[optB86b-vdW on r²SCAN geometries] TiSi [#62], tungsten impurity atoms dissolved, rich limits set by the pure elements or spontaneous vacancies, ignoring other compounds (remark: not checked against measurements; this route is in doubt): Ti-rich equilibrium activation enthalpy of interstitial diffusion, with its most stable site as the zero of energy = 5.20 eV, Si-rich equilibrium activation enthalpy of interstitial diffusion, with its most stable site as the zero of energy = 6.74 eV
[RPBE on r²SCAN geometries] ZrSi₂ [#63], magnesium impurity atoms dissolved, rich limits set by the pure elements or spontaneous vacancies, ignoring other compounds (remark: not checked against measurements): Zr-rich equilibrium activation enthalpy of interstitial diffusion, with its most stable site as the zero of energy = 4.62 eV, Si-rich equilibrium activation enthalpy of interstitial diffusion, with its most stable site as the zero of energy = 3.79 eV
[r2SCAN] CoSi₂ [#225], cadmium impurity atoms dissolved, rich limits set by the pure elements or spontaneous vacancies, ignoring other compounds (remark: not checked against measurements): Co-rich equilibrium activation enthalpy of interstitial diffusion, with its most stable site as the zero of energy = 4.05 eV, Si-rich equilibrium activation enthalpy of interstitial diffusion, with its most stable site as the zero of energy = 3.55 eV
[optB86b-vdW on r²SCAN geometries] HfC [#225], niobium impurity atoms dissolved, rich limits set by the pure elements or spontaneous vacancies, ignoring other compounds (remark: not checked against measurements): Hf-rich equilibrium activation enthalpy of interstitial diffusion, with its most stable site as the zero of energy = 11.21 eV, C-rich equilibrium activation enthalpy of interstitial diffusion, with its most stable site as the zero of energy = 12.63 eV
[RPBE on r²SCAN geometries] Ta2C [P-3m1], dissolved Pt, rich limits set by the pure elements or spontaneous vacancies, ignoring other compounds (remark: not checked against measurements; this route is in doubt): Ta-rich equilibrium activation enthalpy of interstitial diffusion, with its most stable site as the zero of energy = 6.33 eV, C-rich equilibrium activation enthalpy of interstitial diffusion, with its most stable site as the zero of energy = 7.32 eV
[RPBE on r²SCAN geometries] V₂N [#162], cadmium impurity atoms dissolved, rich limits set by the pure elements or spontaneous vacancies, ignoring other compounds (remark: not checked against measurements): V-rich equilibrium activation enthalpy of interstitial diffusion, with its most stable site as the zero of energy = 4.98 eV, N-rich equilibrium activation enthalpy of interstitial diffusion, with its most stable site as the zero of energy = 6.25 eV
[RPBE on r²SCAN geometries] ZrB₂ [#191], sodium impurity atoms dissolved, rich limits set by the pure elements or spontaneous vacancies, ignoring other compounds (remark: not checked against measurements; may not be converged with the cell's size; this route is in doubt): Zr-rich equilibrium activation enthalpy of interstitial diffusion, with its most stable site as the zero of energy = 8.09 eV, B-rich equilibrium activation enthalpy of interstitial diffusion, with its most stable site as the zero of energy = 11.08 eV
[RPBE on r²SCAN geometries] RuSi [#221], tantalum impurity atoms dissolved, rich limits set by the pure elements or spontaneous vacancies, ignoring other compounds (remark: not checked against measurements; this route is in doubt): Ru-rich equilibrium activation enthalpy of interstitial diffusion, with its most stable site as the zero of energy = 8.44 eV, Si-rich equilibrium activation enthalpy of interstitial diffusion, with its most stable site as the zero of energy = 8.28 eV
[PBEsol on r²SCAN geometries] Ta₄N₅ [#87], potassium impurity atoms dissolved, rich limits set by the pure elements or spontaneous vacancies, ignoring other compounds (remark: not checked against measurements): Ta-rich equilibrium activation enthalpy of interstitial diffusion, with its most stable site as the zero of energy = 5.63 eV, N-rich equilibrium activation enthalpy of interstitial diffusion, with its most stable site as the zero of energy = 6.88 eV
[r2SCAN] HfN [#225], cadmium impurity atoms dissolved, rich limits set by the pure elements or spontaneous vacancies, ignoring other compounds (remark: not checked against measurements): Hf-rich equilibrium activation enthalpy of interstitial diffusion, with its most stable site as the zero of energy = 11.23 eV, N-rich equilibrium activation enthalpy of interstitial diffusion, with its most stable site as the zero of energy = 12.12 eV
[RPBE on r²SCAN geometries] NiSi₂ [#225], antimony impurity atoms dissolved, rich limits set by the pure elements or spontaneous vacancies, ignoring other compounds (remark: not checked against measurements): Ni-rich equilibrium activation enthalpy of interstitial diffusion, with its most stable site as the zero of energy = 5.41 eV, Si-rich equilibrium activation enthalpy of interstitial diffusion, with its most stable site as the zero of energy = 4.94 eV
[PBEsol on r²SCAN geometries] MoN [#62], palladium impurity atoms dissolved, rich limits set by the pure elements or spontaneous vacancies, ignoring other compounds (remark: not checked against measurements; the perfect host can distort, which makes this less sure; this route is in doubt): Mo-rich equilibrium activation enthalpy of interstitial diffusion, with its most stable site as the zero of energy = 7.16 eV, N-rich equilibrium activation enthalpy of interstitial diffusion, with its most stable site as the zero of energy = 8.23 eV
[PBEsol on r²SCAN geometries] IrO₂ [#136], osmium impurity atoms dissolved, rich limits set by the pure elements or spontaneous vacancies, ignoring other compounds (remark: not checked against measurements; this route is in doubt): Ir-rich equilibrium activation enthalpy of interstitial diffusion, with its most stable site as the zero of energy = 6.81 eV, O-rich equilibrium activation enthalpy of interstitial diffusion, with its most stable site as the zero of energy = 9.47 eV
[optB86b-vdW on r²SCAN geometries] ZrN [#225], iron impurity atoms dissolved, rich limits set by the pure elements or spontaneous vacancies, ignoring other compounds (remark: not checked against measurements): Zr-rich equilibrium activation enthalpy of interstitial diffusion, with its most stable site as the zero of energy = 3.92 eV, N-rich equilibrium activation enthalpy of interstitial diffusion, with its most stable site as the zero of energy = 5.72 eV
[RPBE on r²SCAN geometries] Pd₂Si [#189], manganese impurity atoms dissolved, rich limits set by the pure elements or spontaneous vacancies, ignoring other compounds (remark: not checked against measurements): Pd-rich equilibrium activation enthalpy of interstitial diffusion, with its most stable site as the zero of energy = 4.02 eV, Si-rich equilibrium activation enthalpy of interstitial diffusion, with its most stable site as the zero of energy = 3.51 eV
[r2SCAN] TaN [#187], lithium impurity atoms dissolved, rich limits set by the pure elements or spontaneous vacancies, ignoring other compounds (remark: not checked against measurements; a structure wasn't relaxed in its final electronic state): Ta-rich equilibrium activation enthalpy of interstitial diffusion, with its most stable site as the zero of energy = 6.54 eV, N-rich equilibrium activation enthalpy of interstitial diffusion, with its most stable site as the zero of energy = 9.20 eV
[PBEsol on r²SCAN geometries] NbN [P-6m2], dissolved Li, rich limits set by the pure elements or spontaneous vacancies, ignoring other compounds (remark: not checked against measurements): Nb-rich equilibrium activation enthalpy of interstitial diffusion, with its most stable site as the zero of energy = 5.33 eV, N-rich equilibrium activation enthalpy of interstitial diffusion, with its most stable site as the zero of energy = 7.99 eV
[RPBE on r²SCAN geometries] Ni₃Si [#221], indium impurity atoms dissolved, rich limits set by the pure elements or spontaneous vacancies, ignoring other compounds (remark: not checked against measurements; a lower, disordered structure isn't counted; this route is in doubt): Ni-rich equilibrium activation enthalpy of interstitial diffusion, with its most stable site as the zero of energy = 6.18 eV, Si-rich equilibrium activation enthalpy of interstitial diffusion, with its most stable site as the zero of energy = 5.09 eV
[optB86b-vdW on r²SCAN geometries] Ta [#136], zinc impurity atoms dissolved (remark: the same calculation in r2SCAN missed its lab check): Q_int (equilibrium, from the most stable site) = 3.66 eV
[optB86b-vdW on r²SCAN geometries] TaSi₂ [#180], gallium impurity atoms dissolved, rich limits set by the pure elements or spontaneous vacancies, ignoring other compounds (remark: not checked against measurements): Ta-rich equilibrium activation enthalpy of interstitial diffusion, with its most stable site as the zero of energy = 5.23 eV, Si-rich equilibrium activation enthalpy of interstitial diffusion, with its most stable site as the zero of energy = 4.55 eV
[r2SCAN] Nb₂N [#162], gallium impurity atoms dissolved, rich limits set by the pure elements or spontaneous vacancies, ignoring other compounds (remark: not checked against measurements): Nb-rich equilibrium activation enthalpy of interstitial diffusion, with its most stable site as the zero of energy = 3.86 eV, N-rich equilibrium activation enthalpy of interstitial diffusion, with its most stable site as the zero of energy = 5.44 eV
[RPBE on r²SCAN geometries] ZrC [#225], antimony impurity atoms dissolved, rich limits set by the pure elements or spontaneous vacancies, ignoring other compounds (remark: not checked against measurements): Zr-rich equilibrium activation enthalpy of interstitial diffusion, with its most stable site as the zero of energy = 8.27 eV, C-rich equilibrium activation enthalpy of interstitial diffusion, with its most stable site as the zero of energy = 7.89 eV
[r2SCAN] W₂C [#162], palladium impurity atoms dissolved, rich limits set by the pure elements or spontaneous vacancies, ignoring other compounds (remark: not checked against measurements): W-rich equilibrium activation enthalpy of interstitial diffusion, with its most stable site as the zero of energy = 4.84 eV, C-rich equilibrium activation enthalpy of interstitial diffusion, with its most stable site as the zero of energy = 4.88 eV
[PBEsol on r²SCAN geometries] NbSi2 [P6222], dissolved Sn, rich limits set by the pure elements or spontaneous vacancies, ignoring other compounds (remark: not checked against measurements): Nb-rich equilibrium activation enthalpy of interstitial diffusion, with its most stable site as the zero of energy = 6.11 eV, Si-rich equilibrium activation enthalpy of interstitial diffusion, with its most stable site as the zero of energy = 5.12 eV